Calculated properties

[r²SCAN] Sn₆Co₆Y in Immm: electrons per atom (filled shells, Sn 5p) = 2.9, band centre from the Fermi level (filled shells, Sn 5p) = -3.92 eV
[r²SCAN] Sc₃Ge₂ in P4/mbm: electrons per atom (filled shells, Sc 3d) = 1.8, band centre from the Fermi level (filled shells, Sc 3d) = -1.55 eV, electrons per atom (filled shells, Ge 4s) = 1.4, band centre from the Fermi level (filled shells, Ge 4s) = -8.75 eV, electrons per atom (filled shells, Ge 4p) = 3.3, band centre from the Fermi level (filled shells, Ge 4p) = -2.64 eV
[r²SCAN+U] ZnFeF₅·2H₂O in Imma: electrons per atom (filled shells, Zn 3d) = 10, band centre from the valence band top (filled shells, Zn 3d) = -2.95 eV, electrons per atom (filled shells, Fe 3d) = 5.5, band centre from the valence band top (filled shells, Fe 3d) = -5.59 eV, electrons per atom (filled shells, O 2p) = 5.1, band centre from the valence band top (filled shells, O 2p) = -3.46 eV
[r²SCAN] Cs₂SiH₄F₂ in C2/m: electrons per atom (filled shells, Cs 5p) = 6.0, band centre from the valence band top (filled shells, Cs 5p) = -7.92 eV, electrons per atom (filled shells, Si 3p) = 2.0, band centre from the valence band top (filled shells, Si 3p) = -4.06 eV, electrons per atom (filled shells, H 1s) = 1.3, band centre from the valence band top (filled shells, H 1s) = -2.45 eV
[r²SCAN] NaCN₂H in Pbcm: electrons per atom (filled shells, C 2p) = 2.0, band centre from the valence band top (filled shells, C 2p) = -4.35 eV, electrons per atom (filled shells, N 2p) = 4.0, band centre from the valence band top (filled shells, N 2p) = -3.09 eV, electrons per atom (filled shells, H 1s) = 0.5, band centre from the valence band top (filled shells, H 1s) = -7.96 eV
[r²SCAN] Ru₆VTa₅ in Immm: electrons per atom (filled shells, Ta 5d) = 3.8, band centre from the Fermi level (filled shells, Ta 5d) = -3.30 eV, electrons per atom (filled shells, V 3d) = 3.8, band centre from the Fermi level (filled shells, V 3d) = -1.70 eV, electrons per atom (filled shells, Ru 4d) = 7.3, band centre from the Fermi level (filled shells, Ru 4d) = -3.13 eV
[r²SCAN] Ga₂Pt₆Ni in C2/m: electrons per atom (filled shells, Ni 3d) = 8.7, band centre from the Fermi level (filled shells, Ni 3d) = -2.25 eV, electrons per atom (filled shells, Pt 5d) = 9.0, band centre from the Fermi level (filled shells, Pt 5d) = -3.54 eV, electrons per atom (filled shells, Ga 4s) = 1.2, band centre from the Fermi level (filled shells, Ga 4s) = -7.86 eV
[r²SCAN] Cu₃Pt₁₂Rh in P4/mmm: electrons per atom (filled shells, Rh 4d) = 8.2, band centre from the Fermi level (filled shells, Rh 4d) = -2.78 eV, electrons per atom (filled shells, Pt 5d) = 9.0, band centre from the Fermi level (filled shells, Pt 5d) = -3.48 eV, electrons per atom (filled shells, Cu 3d) = 9.7, band centre from the Fermi level (filled shells, Cu 3d) = -2.28 eV
[r²SCAN] MgIn11 in P4/mmm: electrons per atom (filled shells, In 5s) = 1.3, band centre from the Fermi level (filled shells, In 5s) = -4.60 eV, electrons per atom (filled shells, In 5p) = 1.8, band centre from the Fermi level (filled shells, In 5p) = -3.50 eV
[r²SCAN+rVV10] BaCs₂Cl₄ in Pbam: electrons per atom (filled shells, Cs 5p) = 6.0, band centre from the valence band top (filled shells, Cs 5p) = -5.68 eV, electrons per atom (filled shells, Ba 5p) = 6.0, band centre from the valence band top (filled shells, Ba 5p) = -10.15 eV, electrons per atom (filled shells, Cl 3p) = 5.8, band centre from the valence band top (filled shells, Cl 3p) = -0.51 eV
[r²SCAN] orthorhombic TiCaO₃ in Pnma: electrons per atom (filled shells, Ti 3d) = 2.0, band centre from the valence band top (filled shells, Ti 3d) = -3.01 eV, electrons per atom (filled shells, O 2p) = 5.1, band centre from the valence band top (filled shells, O 2p) = -1.94 eV
[r²SCAN] Cs₃TlSe₂O₈ in P3̄m1: electrons per atom (filled shells, Cs 5p) = 5.9, band centre from the valence band top (filled shells, Cs 5p) = -6.11 eV, electrons per atom (filled shells, Tl 6s) = 1.8, band centre from the valence band top (filled shells, Tl 6s) = -2.22 eV, electrons per atom (filled shells, Tl 6p) = 0.5, band centre from the valence band top (filled shells, Tl 6p) = -4.20 eV
[r²SCAN] PtPdNiTi in I4̄m2: electrons per atom (filled shells, Ti 3d) = 2.8, band centre from the Fermi level (filled shells, Ti 3d) = -2.51 eV, electrons per atom (filled shells, Ni 3d) = 8.8, band centre from the Fermi level (filled shells, Ni 3d) = -1.48 eV, electrons per atom (filled shells, Pd 4d) = 9.2, band centre from the Fermi level (filled shells, Pd 4d) = -3.47 eV
[r²SCAN] Al₂ZnSr₂ in Immm: electrons per atom (filled shells, Zn 3d) = 10, band centre from the Fermi level (filled shells, Zn 3d) = -7.37 eV, electrons per atom (filled shells, Al 3p) = 3.0, band centre from the Fermi level (filled shells, Al 3p) = -2.11 eV
[r²SCAN] VPaBa₂O₆ in Fm3̄m: electrons per atom (filled shells, V 3d) = 3.1, band centre from the valence band top (filled shells, V 3d) = -2.20 eV, electrons per atom (filled shells, O 2p) = 4.9, band centre from the valence band top (filled shells, O 2p) = -4.01 eV
[r²SCAN] Ga₂NiCoY in I4̄m2: electrons per atom (filled shells, Ga 4s) = 1.2, band centre from the Fermi level (filled shells, Ga 4s) = -6.89 eV, electrons per atom (filled shells, Ga 4p) = 2.5, band centre from the Fermi level (filled shells, Ga 4p) = -2.74 eV
[r²SCAN] CsCl-type CdTm in Pm3̄m: electrons per atom (filled shells, Tm 5d) = 2.4, band centre from the Fermi level (filled shells, Tm 5d) = -1.80 eV, electrons per atom (filled shells, Cd 4d) = 9.9, band centre from the Fermi level (filled shells, Cd 4d) = -9.04 eV
[r²SCAN] PtHfLa in P4/nmm: electrons per atom (filled shells, Pt 5d) = 8.7, band centre from the Fermi level (filled shells, Pt 5d) = -4.06 eV
[r²SCAN+U] NiCo₂Mn₃P₆O₂₄ in P1: electrons per atom (filled shells, Ni 3d) = 8.2, band centre from the valence band top (filled shells, Ni 3d) = -1.66 eV, electrons per atom (filled shells, Co 3d) = 7.1, band centre from the valence band top (filled shells, Co 3d) = -2.77 eV, electrons per atom (filled shells, Mn 3d) = 4.8, band centre from the valence band top (filled shells, Mn 3d) = -4.86 eV
[r²SCAN+rVV10] UOBr in R3̄m: electrons per atom (filled shells, U 6d) = 1.5, band centre from the Fermi level (filled shells, U 6d) = -5.13 eV, electrons per atom (filled shells, U 5f) = 3.0, band centre from the Fermi level (filled shells, U 5f) = -0.61 eV, electrons per atom (filled shells, O 2p) = 4.6, band centre from the Fermi level (filled shells, O 2p) = -5.91 eV
[r²SCAN] La2NiGa7 in I41md: electrons per atom (filled shells, La 5d) = 2.2, band centre from the Fermi level (filled shells, La 5d) = -2.63 eV, electrons per atom (filled shells, La 4f) = 0.2, band centre from the Fermi level (filled shells, La 4f) = -1.66 eV, electrons per atom (filled shells, Ni 3d) = 8.9, band centre from the Fermi level (filled shells, Ni 3d) = -2.05 eV
[r²SCAN+rVV10] C₁₇H₁₃NO₂ in P2₁: electrons per atom (filled shells, N 2p) = 3.6, band centre from the valence band top (filled shells, N 2p) = -2.97 eV
[r²SCAN] Ni₃Co₂ in Fdd2: electrons per atom (filled shells, Co 3d) = 7.7, band centre from the Fermi level (filled shells, Co 3d) = -3.06 eV, electrons per atom (filled shells, Ni 3d) = 8.8, band centre from the Fermi level (filled shells, Ni 3d) = -2.46 eV
[r²SCAN] Ag6GeF12 in R-3: electrons per atom (filled shells, Ag 4d) = 9.7, band centre from the Fermi level (filled shells, Ag 4d) = -1.74 eV, electrons per atom (filled shells, Ge 4s) = 0.5, band centre from the Fermi level (filled shells, Ge 4s) = -9.41 eV, electrons per atom (filled shells, Ge 4p) = 0.7, band centre from the Fermi level (filled shells, Ge 4p) = -6.65 eV